First-principles data

wurtzite gallium(III) nitride, Ru dopant on a Ga site, charge -1, spin 2, about Cs symmetry, nucleus: Ru with 4 N at 2.13 to 2.16 Å, part of the defect and with the most spin
functional: r²SCAN on HSE06 geometries
remark: not checked against measurements; the ground state is unsure
quadrupole coupling eQVzz/h of ¹⁰¹Ru: 212 MHz